{"formula": "ordered W1.5Mo1.5Ni", "sg": "P4mm, No. 99", "case": "[001], [110] shear strain component = +1.5%", "xc": "HSE06", "calculated band-gap energy [eV]": 0.00}
{"formula": "ReFe2Al", "sg": "F-43m", "case": "on the lattice of MnFe2Al", "xc": "LDA (VWN)", "magnetization M [μB per atom]": 0.69}